First-principles data

* CoMn2Ge (F-43m): PBEsol (remark: doubtful) density of states within about 0.2 eV of the Fermi level 0.827 states/eV per atom, mean Fermi velocity 1.244 10⁵ m/s, spin polarisation near the Fermi level 97.35 %, largest spin moment on one atom 2.579 μB